PdMnNiS4 [Imma, No. 74] by DFT (r2SCAN) -> electrons per atom (filled shells, Ni 3d) 8.5, band centre from the Fermi level (filled shells, Ni 3d) -2.79 eV, electrons per atom (filled shells, Mn 3d) 5.3, band centre from the Fermi level (filled shells, Mn 3d) -3.61 eV, electrons per atom (filled shells, Pd 4d) 9.0, band centre from the Fermi level (filled shells, Pd 4d) -3.02 eV
Zn3AuY [Cmcm, No. 63] by DFT (r2SCAN) -> width of hyperbolic range 0.00 eV, mean interband ε2 from 800 to 2500 nm 39
C12H16N2O [P-1] by r²SCAN + spin-orbit coupling -> valence spin splitting 0.00 meV, valence spin splitting coefficient α 0.00 eV Å, conduction spin splitting 0.00 meV, conduction spin splitting coefficient α 0.00 eV Å
Hg2Na3 [P4_2/mnm, No. 136] by DFT (r2SCAN) -> interband ε2 (3 eV) 2.2, interband ε2 (5 eV) 2.2